formula, space group, method, ρ [g cm⁻³], mean nearest-neighbour (NN) spacing [Å], a-axis lattice constant [Å], c lattice constant [Å], mean bond length between the W site and its 14 nearest neighbours [Å]
WRu₄NiAl₂, "R-3m, No. 166", DFT (r2SCAN), 10.82, 2.552, 4.251, 20.62, 2.781